Calculated properties

V14MoRh [P4/mmm] by DFT (r2SCAN) => mean atomic volume 13.4 Å^3/atom